{"compound": "molybdenum sesquisulfide (Mo2S3)", "space_group": "P21/m, monoclinic", "method": "DFT (r2SCAN)", "interband ε2 (3 eV)": 12, "interband ε2 (5 eV)": 12}
{"compound": "TiIrCu", "space_group": "Cmcm, orthorhombic", "method": "DFT (r2SCAN)", "interband ε2 (0.5 eV)": 103, "interband ε2 (0.75 eV)": 51, "interband ε2 (1 eV)": 32, "interband ε2 (1.25 eV)": 24, "interband ε2 (1.5 eV)": 22, "interband ε2 (2 eV)": 22}
{"compound": "ZrPoS", "space_group": "P3m1, trigonal", "method": "r2SCAN+rVV10", "interband ε2 (3 eV)": 7.4, "interband ε2 (5 eV)": 8.9}
{"compound": "SrCaNiSi", "space_group": "R3m, rhombohedral", "method": "r2SCAN+rVV10", "interband ε2 (3 eV)": 3.8, "interband ε2 (5 eV)": 4.5}